Simulation summary

[GGA-PBE] trigonal SnSi2Ge3 in P3m1, trigonal, In_{Sn} defect, site fraction 1/4 (remark: doubtful): substitutional energy = 0.10 eV
[GGA-PBE] tetragonal sodium iron arsenide NaFeAs in P4/nmm, tetragonal, W_{Na} defect, site fraction 1/8: substitutional energy = 2.17 eV